Simulation summary

PBEsol predicts that Mg-doped, O-deficient tetragonal ZrO₂ (P42/nmc) with Mg on 3.12% of cation sites and compensating vacancies on 1.56% of O sites (on a (001) polar-phase template at -2% epitaxial strain, in its own energetically favored orientation, one Zr₃₁MgO₆₃ quasirandom configuration) (remark: not checked against measurements) has a shortest edge of the pseudocubic cell of 4.948 Å, a middle edge of the pseudocubic cell of 5.103 Å and a longest edge of the pseudocubic cell of 5.143 Å.